Computed values

We ran r2SCAN on neutral Sc on the Mg site in ordered Mg0.5Zn0.5Sc in P4/mmm, #123 (simulation box of 32 atoms) and found that its largest displacement of a host atom is 0.125 angstrom. We ran r2SCAN on a neutral Sb interstitial in ScSb in P63/mmc, #194 (simulation box of 32 atoms) and found that its largest displacement of a host atom is 0.423 angstrom. We ran r2SCAN on a neutral S interstitial in Cd3Zn4S7 in Cm (28-atom cell) and found that its largest displacement of a host atom is 0.836 angstrom. When a neutral Cs interstitial in Cs2NaMnH6 in P-3m1, #164 (simulation box of 60 atoms) is calculated with r2SCAN, the largest displacement of a host atom is 1.324 angstrom. We ran r2SCAN on a neutral Pd interstitial in Pd5HgSe in P4/mmm, #123 (simulation box of 28 atoms) and found that its largest displacement of a host atom is 0.141 angstrom. We ran r2SCAN on neutral C at an interstitial site in RhPdIn2 in P4/mmm, #123 (simulation box of 32 atoms) and found that its largest displacement of a host atom is 0.267 angstrom. When neutral C at an interstitial site in TaV2W3 in P4/mmm, #123 (simulation box of 24 atoms) is calculated with r2SCAN, the largest displacement of a host atom is 0.298 angstrom. We ran PBEsol on a neutral Ge monovacancy in ordered AgSn0.5Ge0.5Br3 in R3, #146 (simulation box of 40 atoms) (remark: doubtful: a reported test of magnetic order or of stability may not show what is said of it) and found that its largest displacement of a host atom is 2.275 angstrom. When neutral O at an interstitial site in LaFe4Al8 in I4/mmm, #139 (simulation box of 26 atoms) is calculated with r2SCAN, the largest displacement of a host atom is 0.203 angstrom. We ran r2SCAN on a neutral S interstitial in In2S5 in Cc, #9 (simulation box of 28 atoms) and found that its largest displacement of a host atom is 0.371 angstrom. When a neutral Bi interstitial in NiBi2O6 in Pnnm, #58 (simulation box of 36 atoms) is calculated with r2SCAN, the largest displacement of a host atom is 0.963 angstrom. When neutral Ar at an interstitial site in CuSO4 in P-42c, #112 (simulation box of 24 atoms) is calculated with PBEsol, the largest displacement of a host atom is 1.248 angstrom. We ran r2SCAN on a neutral Ga interstitial in In3Ga2Al2As7 in P1 (28-atom cell) and found that its largest displacement of a host atom is 0.132 angstrom. When neutral O at an interstitial site in Pt3AuZn2 in P4/mmm, #123 (simulation box of 24 atoms) is calculated with r2SCAN, the largest displacement of a host atom is 0.296 angstrom. We ran r2SCAN on a neutral Ru interstitial in BaRuSbO6 in P312, #149 (simulation box of 27 atoms) and found that its largest displacement of a host atom is 0.261 angstrom. When neutral H at an interstitial site in ordered Mg0.5Hg0.5Te in P-4m2, #115 (simulation box of 32 atoms) is calculated with r2SCAN, the largest displacement of a host atom is 0.603 angstrom. We ran PBEsol on neutral Cu at an interstitial site in Cs2NaInH6 in Fm-3m, #225 (simulation box of 40 atoms) and found that its largest displacement of a host atom is 0.846 angstrom. We ran r2SCAN on neutral B at an interstitial site in Y8GaSb3Te4 in R-3m, #166 (simulation box of 32 atoms) and found that its largest displacement of a host atom is 0.360 angstrom. When a neutral Ag interstitial in YAg6Al4 in P-6m2 (33-atom cell) is calculated with r2SCAN, the largest displacement of a host atom is 1.287 angstrom. We ran HSE06 on a neutral N monovacancy in YInAl2N4 in I-4, #82 (simulation box of 40 atoms) and found that its largest displacement of a host atom is 0.179 angstrom. When neutral B at an interstitial site in Mo2RhPt in P4/mmm, #123 (simulation box of 32 atoms) is calculated with r2SCAN, the largest displacement of a host atom is 0.121 angstrom. We ran r2SCAN on a neutral Cu interstitial in CsCuZnSe2 in Cmme (30-atom cell) and found that its largest displacement of a host atom is 1.234 angstrom. When neutral Cu at an interstitial site in ordered PbS0.25Se0.75 in Pmm2, #25 (simulation box of 32 atoms) is calculated with r2SCAN+rVV10, the largest displacement of a host atom is 0.297 angstrom. We ran r2SCAN on neutral H at an interstitial site in Zr4V4RuNi3 in Amm2, #38 (simulation box of 36 atoms) and found that its largest displacement of a host atom is 0.050 angstrom. We ran HSE06 on neutral H at an interstitial site in CsAgZrF6 in P312, #149 (simulation box of 27 atoms) and found that its largest displacement of a host atom is 1.336 angstrom. When a neutral O interstitial in BaNbP2O8 in C2/m, #12 (simulation box of 36 atoms) is calculated with r2SCAN, the largest displacement of a host atom is 1.129 angstrom. When neutral H at an interstitial site in Ba2Au4GaGe3 in P-4m2, #115 (simulation box of 30 atoms) is calculated with r2SCAN, the largest displacement of a host atom is 0.252 angstrom. When a neutral Se interstitial in Tl3AsSe3 in R3m, #160 (simulation box of 28 atoms) is calculated with r2SCAN, the largest displacement of a host atom is 0.945 angstrom. When a neutral Ge monovacancy (site 1 of 5) in ordered Ge1.25Si1.75C in P1, #1 (simulation box of 32 atoms) is calculated with r2SCAN, the largest displacement of a host atom is 2.141 angstrom. We ran r2SCAN on a neutral N interstitial in TaNb6MoC4 in P3m1 (48-atom cell) and found that its largest displacement of a host atom is 0.142 angstrom. When a neutral He interstitial in Ca5Ge3 in I4/mcm (32-atom cell) is calculated with r2SCAN, the largest displacement of a host atom is 0.060 angstrom. We ran r2SCAN on a neutral O interstitial in BaSrCoWO6 in F-43m, #216 (simulation box of 40 atoms) (remark: not the ground state) and found that its largest displacement of a host atom is 0.567 angstrom.